Calculated properties

Ge₅C₃ (space group P3m1), at 4 GPa; optB86b-vdW; DOS within ~0.2 eV of EF 0.324 states/eV per atom
SnSiS₄ (space group F-43m); revPBE; DOS within ~0.2 eV of EF 1.613 states/eV per atom
In3GaSbBi3 (space group Pmm2), +1% uniaxial strain along [100]; vdW-DF-C09; DOS within ~0.2 eV of EF 0.323 states/eV per atom
MoRu (space group P-6m2); PBE; DOS within ~0.2 eV of EF 0.936 states/eV per atom; average band velocity magnitude at EF 4.891 10⁵ m/s
SrLuAl₄Ge₄ (space group P2/m), +0.8% biaxial strain in the (001) plane; PBE; DOS within ~0.2 eV of EF 0.222 states/eV per atom; mean biaxial stress (tension positive) 0.925 GPa
TiAs (space group P6₃/mmc), +1% biaxial strain in the (0001) plane; LDA; DOS within ~0.2 eV of EF 0.489 states/eV per atom
Sr₂NbTiO₆ (space group P4/mmm), +4.5% biaxial strain in the (100) plane; PBE; DOS within ~0.2 eV of EF 0.211 states/eV per atom
NbP (space group P-6m2), -0.75% biaxial strain in the (10-10) plane; SCAN; DOS within ~0.2 eV of EF 0.253 states/eV per atom; average band velocity magnitude at EF 3.377 10⁵ m/s; E(ε) − E(0) 2.233 meV per atom; mean biaxial stress (tension positive) -2.802 GPa
KCdI₃ (space group Pm-3m), at 4 GPa; PBEsol; DOS within ~0.2 eV of EF 0.233 states/eV per atom
Hg₂BiBr (space group R-3m), at 4 GPa; PBE; DOS within ~0.2 eV of EF 0.454 states/eV per atom; average band velocity magnitude at EF 6.447 10⁵ m/s
Si2CGe (space group Cm); rVV10; DOS within ~0.2 eV of EF 0.389 states/eV per atom
TaNbC2 (space group P-6m2); PBE; DOS within ~0.2 eV of EF 0.812 states/eV per atom; average band velocity magnitude at EF 3.551 10⁵ m/s
Fe₂Ni₃ (space group R-3m), -0.75% biaxial strain in the (0001) plane; PBE; DOS within ~0.2 eV of EF 1.105 states/eV per atom; DOS spin polarization near EF -57.01 %; maximum site-projected spin moment 2.462 μB
Sb2Ga2P3Cl3 (space group Pmm2); PBEsol; DOS within ~0.2 eV of EF 0.302 states/eV per atom
Nb₃Ta₃Al₂ (space group R32); r2SCAN; DOS within ~0.2 eV of EF 1.307 states/eV per atom
H₂CoO₂ (space group P-3m1), +1.6% biaxial strain in the (0001) plane; r2SCAN (remark: doubtful: the average over energy may be far from the value at the Fermi level itself, and can even change the other way); DOS within ~0.2 eV of EF 1.033 states/eV per atom
CuInO₂ (space group P3m1); PBE; DOS within ~0.2 eV of EF 0.446 states/eV per atom; average band velocity magnitude at EF 1.855 10⁵ m/s
Sn₃P₂ (space group Pn-3m); LDA; DOS within ~0.2 eV of EF 0.349 states/eV per atom
Ti2NbCu3 (space group P3m1), at 15 GPa; PBEsol; DOS within ~0.2 eV of EF 0.959 states/eV per atom
B2 TiRu (space group Pm-3m), +1% uniaxial strain along [001]; PBEsol; DOS within ~0.2 eV of EF 0.268 states/eV per atom; average band velocity magnitude at EF 6.592 10⁵ m/s; E(ε) − E(0) 1.562 meV per atom; tension-positive uniaxial stress 3.534 GPa
FePt₅ (space group P-3m1); PBEsol; DOS within ~0.2 eV of EF 1.260 states/eV per atom; DOS spin polarization near EF -1.07 %; maximum site-projected spin moment 2.924 μB
Heusler MnNi₂Ge, +3% uniaxial strain along [001], other dimensions held; PBEsol; DOS within ~0.2 eV of EF 0.665 states/eV per atom; average band velocity magnitude at EF 4.027 10⁵ m/s; DOS spin polarization near EF -24.32 %; maximum site-projected spin moment 3.317 μB; E(ε) − E(0) 4.995 meV per atom; tension-positive uniaxial stress 5.055 GPa
BiSc2InN4 (space group P4/mmm), on the lattice of YSc2InN4; PBEsol; DOS within ~0.2 eV of EF 0.140 states/eV per atom; Hill shear modulus 109.1 GPa; Young's modulus E in the Hill approximation 278.5 GPa; second-order elastic constant C11 391.0 GPa; second-order elastic constant C12 113.4 GPa; second-order elastic constant C13 118.9 GPa
HfZrN₂ (space group R-3m), -2.25% biaxial strain in the (0001) plane; PBE; DOS within ~0.2 eV of EF 0.292 states/eV per atom; average band velocity magnitude at EF 8.327 10⁵ m/s
V₂MnSi (space group Fm-3m); r2SCAN+rVV10 (remark: doubtful); DOS within ~0.2 eV of EF 0.646 states/eV per atom; average band velocity magnitude at EF 3.493 10⁵ m/s; DOS spin polarization near EF -3.58 %; maximum site-projected spin moment 2.379 μB
Sr2TiBiO6 (space group P4/mmm); optB88-vdW; DOS within ~0.2 eV of EF 0.108 states/eV per atom
CuAl₃ (space group Cmmm); PBE; DOS within ~0.2 eV of EF 0.351 states/eV per atom; average band velocity magnitude at EF 10.47 10⁵ m/s; direction-averaged Drude plasma frequency 9.671 eV; bulk resistivity × MFP, directional mean 6.795 10⁻¹⁶ Ω m²
TaVSe₅ (space group I4mm), at 2 GPa; PBEsol; DOS within ~0.2 eV of EF 0.636 states/eV per atom
CuAl2B6 (space group C2/m), -3.6% biaxial strain in the (001) plane; PBEsol; DOS within ~0.2 eV of EF 0.183 states/eV per atom; E(ε) − E(0) 23.08 meV per atom; mean biaxial stress (tension positive) -12.81 GPa
TaNiSi2 (space group I4/mmm), at 2.5 GPa; LDA; DOS within ~0.2 eV of EF 0.734 states/eV per atom; average band velocity magnitude at EF 3.052 10⁵ m/s
ScAl₂ (space group Fd-3m), on the lattice of ScCo2; PBE; DOS within ~0.2 eV of EF 0.570 states/eV per atom
TiVWGe₆ (space group P2); PBE; DOS within ~0.2 eV of EF 0.468 states/eV per atom